bare amorphous Al2O3, reaction Al* + CH3COOH(g) → Al(CH3COO)* + H* (on O) at a top Al atom (originally bonded to 3 O), 1.11 nm² cell / HSE06-D3(BJ)//r2SCAN+rVV10 (remark: not checked against measurements; one patch of a glass that a learned potential made) / reaction energy of the ligand's uptake -2.79 eV
Ru segregated at the Σ5 (310)[001] symmetric tilt grain boundary in fcc Rh, 1 solute atom per 0.91 nm² / PBEsol (remark: only its sign in r2SCAN was checked against measurements) / Rice-Wang change in the work of separation per solute atom (negative if embrittling) (solute at its most stable site on either fracture surface) 0.00 eV
amorphous HfO2 with 6.7×10¹⁴ OH/cm², reaction O-H* + HfCp(NMe2)3 → O-Hf(C5H5)(NMe2)2* + HNMe2 (HfCp(NMe2)3 = (cyclopentadienyl)tris(dimethylamido)hafnium) at a full inhibitor layer of pivalic acid (bound by tBuCOOH + OH* → C5H9O2* + H2O; 3.3 per nm²), at a gas pressure of 10 Pa, in a 1.19 nm² simulation cell / transition-state theory on rev-vdW-DF2//r2SCAN+rVV10 (remark: not checked against measurements; a surface atom is drawn up, over an unknown barrier; an unconfirmed saddle; one patch of a glass that a learned potential made; with estimated vibrations) / log10 of the net rate per site in s⁻¹, ignoring competing reactions (150 °C) -32.1 / log10 of the net rate per site in s⁻¹, ignoring competing reactions (250 °C) -27.3 / log10 of the net rate per site in s⁻¹, ignoring competing reactions (350 °C) -24.1
a-InGaZnO4 with OH coverage of 6.9 nm⁻², In atom (bonded to 3 Cl, and to 2 O of the surface) of intact adsorbed InCl3, θ = 0.86 nm⁻² / r2SCAN on r2SCAN+rVV10 geometries (remark: one small patch, and a learned potential made the glass; the surface is metastable, as it has a lower form; partly dissociated, with a bond stretched by over 18%; a bond of the surface opens) / Bader charge of In (ground state) 1.77 e / Bader charge of In (with the core hole, counting its charge) 2.17 e / adsorbate's gain of Bader electrons with the core hole (which overstates the charge transfer) 0.27
gaseous TaMe4, name: tetramethyltantalum / binary-encounter-Bethe (BEB) theory on Hartree-Fock orbitals with an ωB97M-V threshold (remark: not checked against measurements; Hartree-Fock's electronic state may differ from DFT's; a structure keeps a stray imaginary mode) / total electron-impact ionization cross section at 50 eV 16.9 Å² / total electron-impact ionization cross section at 70 eV 17.7 Å² / total electron-impact ionization cross section at 100 eV 17.0 Å² / total electron-impact ionization cross section at 200 eV 13.2 Å² / total electron-impact ionization cross section at 500 eV 7.66 Å² / total electron-impact ionization cross section at 1000 eV 4.62 Å²
polar o-phase (Pca21) Hf0.5Zr0.5O2 (001) film with 6 layers of metal ions and vacuum on both sides, polar axis c, Hf and Zr in alternate planes, at +1.5% biaxial strain, with 1 × (OH⁻ added on the positive face and H⁺ added on the negative face) per 27 Å² cell / r2SCAN+rVV10 (remark: not checked against measurements; sensitive to the arrangement of H) / vacuum level at the polarization's positive face minus that at its negative face 0.34 eV
SiH2SiH2(ads) → 2 SiH2(ads) on CoSi2(111) with Si termination / harmonic transition-state theory on RPBE//rev-vdW-DF2 (remark: no saddle was found on the path) / log10 of the backward rate constant in s⁻¹ (300 °C, per site at unit coverages) 12.3
gaseous YH⁺, doublet, cation of: yttrium monohydride / ωB97X-D3(BJ) / Y-H distance 1.866 Å
gaseous cyclo[CH(CH2CH3)CH2CH2CH2CH2CH2] / PBE0-D3(BJ) / dipole moment 0.06 D / HOMO energy -8.13 eV / calculated HOMO-LUMO gap 8.01 eV / zero-point energy 595.7 kJ/mol / standard entropy at 298 K 375 J/(mol K)
CH3CH2CH3 adsorbate on a Ni/Si-terminated NiSi(010) slab (bulk axes b < a < c) / optB88-vdW//rev-vdW-DF2 (remark: the same calculation in rev-vdW-DF2 missed its lab check on binding energies) / harmonic free energy of adsorption at 10 Pa (200 °C) 0.68 eV / harmonic free energy of adsorption at 10 Pa (300 °C) 0.89 eV / harmonic free energy of adsorption at 10 Pa (400 °C) 1.10 eV
wurtzite-type Al0.67Sc0.33N with gallium substituted on 16.7% of the cation sites, (0001) thin film, -1% epitaxial strain, one Al24Sc16Ga8N48 SQS supercell, lowest unconstrained path found for ferroelectric switching of 48 f.u. / r2SCAN+rVV10 / volume per cation site (at the transition state) 23.61 Å³ / c/a ratio (at the transition state) 1.607 / calculated band gap (at the transition state) 3.60 eV
vapor-phase conversion of ZrF4 and SiH3 into ZrF3 and SiH3F by an abstraction mechanism / PBE0-D3(BJ)//ωB97X-D3(BJ) (remark: the same calculation in ωB97M-V missed its lab check on activation energies; the saddle lies below the separated products) / activation enthalpy at 298 K (from separated reactants, doublet path) 30.4 kJ/mol